Calculated properties

At the ωB97M-V//PBE0-D3(BJ) level, gaseous BMe2 shows a ground-state spin multiplicity of 2. According to CCSD(T)//PBE0-D3(BJ), the gas-phase reaction In(iBu)Cl2 → InCl2 + iBu (remark: not checked against measurements) has a bond dissociation enthalpy at 298 K of 260.3 kJ/mol. At the DFT-HSE06 level, a substitutional As impurity (As_C) in diamond (C) (net spin 0 μB at charge +1 and 1 μB at charge 0) (remark: such values missed their lab check) shows a relaxation energy (charge +1, from the geometry of charge 0) of 0.15 eV, a Huang Rhys factor (charge +1, from the geometry of charge 0) of 2.7, an effective phonon energy (charge +1, along the +1/0 configuration coordinate) of 54 meV, a relaxation energy (charge 0, from the geometry of charge +1) of 0.08 eV, a Huang Rhys factor (charge 0, from the geometry of charge +1) of 2.0 and an effective phonon energy (charge 0, along the +1/0 configuration coordinate) of 39 meV. At the DFT-HSE06 level, the Pt-C pair (Pt_Si–Cᵢ) in Si-I (charge +1, spin 1/2, about Cs symmetry, nucleus: Si with 1 C at 1.84 Å, 3 Si at 2.33 to 2.44 Å and 1 Pt at 2.68 Å, 1.84 Å from the atom with the most spin) (remark: the isotropic part lacks core polarization) shows an isotropic ²⁹Si hyperfine coupling a of 30.3 MHz and an axial ²⁹Si hyperfine coupling b (A∥ = a + 2b) of 0.67 MHz. At the HSE06-D3(BJ)//r²SCAN+rVV10 level, the etch step *ZrF4 + *O + HF(g) + HF(g) → *ZrF4-F + *O-H + HF(g) (HF splitting its H-F bond over ZrF4 and O, with a second HF as the proton's relay) on fluorinated monoclinic ZrO2(-111), with 18.0 F per nm² (at a site with one Zr that starts bonded to O at 1.97, O at 1.99, O at 2.24, F at 2.02, F at 2.07, F at 2.16 and F at 2.36 Å, 1.33 nm² cell) (remark: the surface is metastable, as it has a lower form) shows a calculated gap of the thin slab with its surface states (before the step) of 5.85 eV, a highest occupied level of the slab (before the step, relative to vacuum) of -10.49 eV, a lowest unoccupied level of the slab (before the step, relative to vacuum) of -4.64 eV, a calculated gap of the thin slab with its surface states (at the transition state) of 5.79 eV, a calculated gap of the thin slab with its surface states (after the step, with any gaseous product gone) of 5.76 eV and a highest occupied level of the slab (after the step, with any gaseous product gone, relative to vacuum) of -10.62 eV. At the harmonic transition-state theory on optB88-vdW//rev-vdW-DF2 level, the dissociation of adsorbed BC into adsorbed B and C on the (321) surface of molybdenum (remark: the same calculation in rev-vdW-DF2 missed its lab check on barriers; only an estimate, as no saddle converged) shows a log10 of the forward rate constant in s⁻¹ (200 °C) of 3.4, a log10 of the forward rate constant in s⁻¹ (300 °C) of 5.1, a log10 of the forward rate constant in s⁻¹ (400 °C) of 6.3 and a log10 of the backward rate constant in s⁻¹ (300 °C, per site at unit coverages) of 9.5. At the DFT-PBEsol level, wurtzite AlN with 4.17% Er on the cation sublattice (stress-free, one quasi-random Al46Er2N48 cell) (remark: the same calculation in r2SCAN+rVV10 missed its lab check) shows an electromechanical coupling kt² of 8.4 %. At the DFT-PBEsol level, Si impurity at the Σ5 (310)[001] symmetric tilt grain boundary in face-centered cubic Al (one solute atom per 1.01 nm²) (remark: only its sign in r2SCAN was checked against measurements) shows a Rice-Wang change in the work of separation per solute atom (negative if embrittling) (solute at its most stable site on either fracture surface) of -0.17 eV. According to scalar-relativistic CCSD(T), a neutral Sc atom interacting with a neutral Co atom in vacuum (lowest electronic state found, head-on collision, by centre-of-mass energy) (remark: not checked against measurements) has a distance of closest approach (at 1000 eV) of 0.507 Å and a distance of closest approach (at 3000 eV) of 0.3404 Å. At the rev-vdW-DF2 level, orthorhombic Ni₂Si(101) surface (Pnma) (outer planes as cut: Ni/Ni/Si/Ni at depths of 0.0/0.1/0.3/0.6 Å, axes: 5.0 × 3.7 × 7.0 Å) (remark: not checked against measurements) shows a surface energy (at mid-range chemical potentials) of 2.71 J/m², a surface energy (Si-poor limit) of 2.60 J/m² and a surface energy (Si-rich limit) of 2.82 J/m². According to DFT-r2SCAN, an In atom (bonded to 6 O at 2.13 to 2.22 Å) in non-crystalline InGaZnO₄ formed by cooling at 3 kelvin per picosecond (defect-free, quenched sample 2) (remark: such values missed their lab check, which had only other elements; a learned potential made the glass) has a quadrupole coupling C_Q of ¹¹⁵In of -120 MHz and a field-gradient asymmetry η of 0.44. At the PBE0-D3(BJ)//ωB97X-D3(BJ) level, the gas-phase dissociative electron attachment e⁻ + V(SH)4 → V(SH)3⁻ + SH (remark: not checked against measurements) shows a thermochemical threshold energy at 0 K of 0.17 eV. According to RPBE, the hcp Ru (10-12)[1-210] symmetrical tilt grain boundary containing Cu (1.46 solute atoms per nm²) (remark: the same calculation in r2SCAN missed its lab check) has a segregation energy from its most stable site in bulk Ru (negative if bound) (most stable site) of -0.49 eV. According to binary-encounter-Bethe (BEB) theory on Hartree-Fock orbitals with an ωB97M-V threshold, gaseous Al(nPr)Cl (name: chloro(propyl)aluminium) (remark: not checked against measurements) has an electron-impact ionization rate coefficient (Maxwellian electrons, kT = 2 eV) of 6.6e-16 m³/s, an electron-impact ionization rate coefficient (Maxwellian electrons, kT = 3 eV) of 4e-15 m³/s, an electron-impact ionization rate coefficient (Maxwellian electrons, kT = 5 eV) of 2.2e-14 m³/s and an electron-impact ionization rate coefficient (Maxwellian electrons, kT = 10 eV) of 1.1e-13 m³/s. At the rev-vdW-DF2 with HSE06 band edges level, a Mg interstitial (Mgᵢ) in h-BN (with the pure elements as reservoirs) (remark: a lower state may be missing; an unsure finite-size correction; not checked against measurements) shows a formation energy with Fermi level in mid gap of 2.89 eV and a most stable charge with Fermi level in mid gap of 2 e. At the DFT-PBEsol level, the band of the bend of OH bonded to Si (mixed with the Si-O stretch of OH bonded to Si; motion of the slab's own bonds; 2 modes per cell) at the reacting site after the step O-Hf(C5H5)(NMe2)2* → O-HfH(C5H5)(NMe2)* + MeN=CH2 (earlier: HfCp(NMe2)3 binds at O-H and loses NMe2 as HNMe2) on hydroxylated (101) face of α-cristobalite SiO₂ with 4.9 OH nm⁻² present as single silanols (1.6 nm² cell) (remark: not checked against measurements; the product may have lower forms) shows an infrared intensity (per cell, field normal to the surface) of 3.2 km/mol. According to rev-vdW-DF2, Co(cyclo[CCHCHCHCH])(CO)2 adsorbed on Co/Si-terminated CoSi(100) (remark: some starts fell apart, so it may be short-lived) has a net Bader charge on the adsorbate of -0.58 e, a work function change on adsorption (one adsorbate per 1.56 nm²) of -0.33 eV and a highest harmonic wavenumber of the adsorbate of 3150 cm-1. According to RPBE//rev-vdW-DF2, the reaction Zr(N(CH3)2)* → Zr* + N(CH3)2* on Si-terminated ZrSi2(021) (axes c < a < b) (remark: this method puts whole depositions too far uphill) has a reaction energy (each species adsorbed separately) of 0.55 eV. At the HSE06-D3(BJ)//r²SCAN+rVV10 level, the reaction [C6H13S]* + HfCl4 → Cl* + [C6H13S]HfCl3 at a full inhibitor layer of hexanethiol (bound by HexSH + OH* → C6H13S* + H2O; 4.2 per nm²), less one molecule per cell, on amorphous HfO2 with 6.7 OH per nm² (1.19 nm² cell) (remark: not checked against measurements; a lower path may exist; from a constrained structure, not a true saddle; one patch of a glass that a learned potential made; the products lie above the transition state; the top may be a constrained point on the way into the layer) shows a transition-state energy (relative to the separated reactants) of -0.72 eV. According to ωB97M-V//ωB97X-D3(BJ), the ionizing collision of an electron with a free WOS molecule producing WS + O⁺ + 2e (remark: not checked against measurements; a ground state's spin is unsure; spin-contaminated) has a thermochemical threshold energy at 0 K of 20.63 eV. According to DFT-r2SCAN, an O atom (bonded to 1 In, 2 Ga and 1 Zn; to 2 Ga and 1 Zn without the defect; 3.84 Å from the defect) at an O vacancy (charge +2; the missing O was bonded to 2 In and 1 Zn; nearest metals In at 2.1 Å, In at 2.4 Å, Zn at 2.7 Å, Ga at 3.1 Å and Zn at 3.4 Å) in amorphous phase of In-Ga-Zn-O with 2:1:2 cation stoichiometry (remark: not checked against measurements; a learned potential made the glass; without the cell's charged background, about 0.2 eV higher per unit of positive charge; with the core hole its sign may differ) has an initial-state O 1s binding-energy shift (relative to its element's mean in the defect-free film) of 0.52 eV and an initial-state O 1s binding-energy shift (relative to the same atom without the defect) of 0.34 eV. At the harmonic transition-state theory on RPBE//rev-vdW-DF2 level, SiH₂Cl* -> SiHCl* + H* on RhSi(011) with the MnP structure, Si-terminated, in the b < a < c setting shows a log10 of the forward rate constant in s⁻¹ (200 °C) of 10.1, a log10 of the forward rate constant in s⁻¹ (300 °C) of 10.7, a log10 of the forward rate constant in s⁻¹ (400 °C) of 11.2 and a log10 of the backward rate constant in s⁻¹ (300 °C, per site at unit coverages) of 9.1. According to dielectric-dependent range-separated hybrid r²SCAN, F adatom on free-standing monolayer GaTe (remark: the same atoms are lower as another defect; such values missed their lab check) has a transition level above valence band (+1/0) of 1.25 eV, a transition level below conduction band (+1/0) of 1.58 eV, a transition level relative to the vacuum level (+1/0) of -4.84 eV, a transition level above valence band (0/-1) of 1.47 eV, a transition level below conduction band (0/-1) of 1.37 eV and a transition level relative to the vacuum level (0/-1) of -4.62 eV. According to DFT-PBEsol, randomly distributed O interstitials in cubic CoSi₂ (Fm-3m) (5.8 per 100 lattice sites) (remark: not fully relaxed) has a density of states at the Fermi level of 0.27 states/(eV atom). At the r²SCAN+rVV10 level, I-adsorbed NiSi(010) (7.1 atoms/nm² on the bare surface, Pnma setting with b shortest) (1.13 nm² cell) (remark: a rebuilt layer, which a real surface needn't reach; from a provisional projection; the starting surface has a lower form) shows a mean ICOHP of the intact back bonds to Ni, Si before the modification (surface Si bonded to 1 I of the added atoms) of -2.25 eV and a mean ICOHP of the intact back bonds to Ni, Si after the modification (surface Si bonded to 1 I of the added atoms) of -2.16 eV. At the ωB97X-D3(BJ) level, gaseous PhCN (name: benzonitrile) shows a zero-point energy of 2.735 eV. At the DFT-PBEsol level, scandium-doped HfO₂, monoclinic P21/c polymorph, 6.25% cation-site substitution, 1.56% of O sites vacant as compensation (clamped to the polar phase's (001) plane at +1% biaxial strain, in its own lowest orientation, one quasi-random Hf30Sc2O63 cell) (remark: not checked against measurements) shows a shortest edge of the pseudocubic cell of 5.068 Å, a middle edge of the pseudocubic cell of 5.225 Å and a longest edge of the pseudocubic cell of 5.273 Å. At the RPBE on r²SCAN geometries level, vacancy-assisted W migration in orthorhombic MoN (Pnma) (on Mo's site, paired with a vacancy of Mo, axes b < c < a) (remark: not checked against measurements; the perfect host can distort, which makes this less sure) shows a solute-vacancy binding energy (positive if they attract) of 0.14 eV. According to r²SCAN+rVV10, pseudomorphic Ni on Rh(111) (1 monolayer) (remark: the slab's magnetism may be an artefact) has a work function of 4.58 eV, a shortest distance from the first layer to substrate Rh of 2.54 Å, a Bader charge per atom of the first layer of 0.08 e, a magnitude of the top layer's Hirshfeld spin moment per atom of 1.03 μB and a top layer's d-band centre relative to the Fermi level of -1.76 eV. At the DFT-PBEsol level, S diffusion along the coincidence interface of Cu(111) with β-Si3N4(0001) (matched at 9:1 surface cells, rotated by 0°, Si3N4 strained by -0.3% and -0.3%) (remark: the same calculation in r2SCAN missed its lab check; an idealized interface) shows a segregation energy from its most stable site in bulk Cu (negative if bound) of -0.56 eV. According to scalar-relativistic ωB97M-V, a neutral Al atom interacting with a neutral Tc atom in vacuum (lowest electronic state found, head-on collision, by centre-of-mass energy) (remark: not checked against measurements) has a distance of closest approach (at 1 eV) of 1.783 Å, a distance of closest approach (at 3 eV) of 1.677 Å, a distance of closest approach (at 10 eV) of 1.489 Å, a distance of closest approach (at 30 eV) of 1.263 Å, a distance of closest approach (at 100 eV) of 0.995 Å and a distance of closest approach (at 300 eV) of 0.747 Å. At the RPBE//r²SCAN+rVV10 level, the reaction Ru(dmbd)(CO)3 → Ru(dmbd)(CO)2* + CO* (Ru(dmbd)(CO)3 = tricarbonyl(2,3-dimethylbutadiene)ruthenium) on bare TiN(100) (1.16 nm² cell) (remark: r2SCAN+rVV10 missed its lab check on barriers) shows an activation barrier (from the adsorbed state) of 0.59 eV and a transition-state energy (relative to the separated reactants) of 1.25 eV.